Simulation summary

## NiRuBaAs2 in I-4m2
HSE06 results
E_form: -0.74 eV atom⁻¹

## FrRbAg2Te2 in P-3m1, at 4.5 GPa
HISS results
remark: without LO-TO splitting
highest phonon wavenumber at q = 0 (without LO–TO splitting): 162 cm^-1